Calculated properties

According to AM05, rock-salt CrC (under biaxial strain of -2% in the (001) plane) (remark: doubtful) has a magnetic moment of 0.00 Bohr magnetons per atom.
At the optB88-vdW level, Ti4CoCu8Al3 in P4/mmm (at 4 GPa) shows a magnetic moment of 0.23 Bohr magnetons per atom.